DFT results

| formula | space group | system | theory | remark | result |
|---|---|---|---|---|---|
| Sr₂Cu₂In | Immm | - | DFT-HSE06 | - | volume per atom 26.4 Å³/atom |
| ordered MgS₀.₂Se₀.₈ | Immm | - | DFT-PBEsol | - | static relative permittivity 17.4 |
| ordered Zr₂CTe₀.₅Se₀.₅ | P6̄m2 | - | DFT-r2SCAN | - | unit-cell parameter a 3.521 Å; length of lattice vector c 12.93 Å; ρ 7.120 g/cm3; average nearest-neighbor distance 2.486 Å |
| YPbGe | Pm | - | rev-vdW-DF2 | - | volume per atom 25.6 Å³/atom |
| Cs₃F₂Br | P3̄m1 | in the Cs₃F₂Cl lattice | HSE06+BSE | - | real part of the complex refractive index at 589 nm with excitonic effects 1.737 |
| Bi₃AlSe₆ | R3m | - | HSE06+D3(BJ) | without LO-TO splitting | highest optical phonon frequency at Γ 316 cm-1 |
| CaY₂SnO₆ | R3 | under biaxial strain of +4.5% in the (101̄0) plane | DFT-HSE06 | - | volume per atom 14.6 Å³/atom |
| D019 Fe3Ga | P63/mmc | +1.6% biaxial strain in the (10-10) plane, other dimensions held | DFT-HSE06 | doubtful | strain energy Es 5.702 meV atom⁻¹; average of the two in-plane principal stresses (tension taken as positive) 4.139 GPa |